Task: estimate the RPBE//rev-vdW-DF2 result for CNH(ads) → NH(ads) + C(ads) on Mo(110) (remark: not checked against measurements).
Answer: reaction energy for separately adsorbed reactants and products -0.95 eV

Task: estimate the RPBE//rev-vdW-DF2 result for dissociation of adsorbed W(CH2) into W* and CH2* on W(110) (remark: this method puts whole depositions too far uphill).
Answer: reaction energy for separately adsorbed reactants and products -0.43 eV

Q: What does rev-vdW-DF2//r2SCAN+rVV10 give for the reaction MoO2Cl2 → MoOCl2* + O* at a full inhibitor layer of butanethiol (bound by BuSH → C4H9S* + ½ H2; 5.7 per nm²), less one molecule per cell, on bare Ru(0001) surface (in-plane cell area 1.57 nm²) (remark: not checked against measurements; the inhibitors move aside, over an unknown barrier)?
A: The reaction energy before product desorption, relative to the separated reactants is -1.69 eV.

Task: estimate the rev-vdW-DF2//r2SCAN+rVV10 result for the reaction C3H9OSi* + H* → C3H10OSi at a full inhibitor layer of (diethylamino)trimethylsilane (bound by SiMe3(NEt2) + H* → SiC3H9* + C4H11N; 2.8 per nm²) on amorphous SiO2 with 4.1 OH per 100 Å² of surface (in-plane cell area 1.45 nm²) (remark: r2SCAN+rVV10 missed its lab check on layers' densities and losses; one patch of a glass that a learned potential made; the slab has a lower form).
Answer: reaction energy with products adsorbed 1.33 eV, reaction energy with products at infinite separation 1.95 eV and E_des of the gaseous product 0.62 eV

Task: estimate the RPBE//rev-vdW-DF2 result for CH3CH(CH3)NCCH* dissociation to CH3C(CH3)NCCH* + H* on the CoSi(100) surface exposing both Co and Si (remark: not checked against measurements).
Answer: reaction energy for separately adsorbed reactants and products 0.61 eV

Task: estimate the RPBE//r2SCAN+rVV10 result for the etch step (*Si)2(*SiH)SiF + HF(g) + HF(g) → (*Si)2SiF2 + *SiH2 + HF(g) (HF breaking the Si-Si dimer bond, with a second HF as the proton's relay) on Si(100)-(2×1) slab fully H-capped at the dimers, one H per dimer atom (1.18 nm² slab cell) (remark: not checked against measurements; other bonds change too; the product probably lies well above its usual form).
Answer: reaction energy at infinite separation of both reactants and products 0.88 eV

Task: estimate the ωB97M-V//r2SCAN+rVV10 result for the reaction Mo(CO)6 → Mo(CO)5* + CO at a full inhibitor layer of butylamine (bound by BuNH2 + OH* → C4H10N* + H2O; 3.6 per nm²), less one molecule per cell, on amorphous Al2O3 with 7.2 OH per 100 Å² of surface (in-plane cell area 1.11 nm²) (remark: not checked against measurements; one patch of a glass that a learned potential made; the separated products may be too high; the slab has a lower form).
Answer: reaction energy including product desorption, relative to the separated reactants 0.57 eV

Q: What does rev-vdW-DF2 give for the reaction Ni(EtCp)* → Ni(cyclo[C(CHCH3)CHCHCHCH])* + H* on Al/Ni-terminated NiAl(110) (remark: this method puts whole depositions too far uphill)?
A: The reaction energy for separately adsorbed reactants and products is 0.62 eV.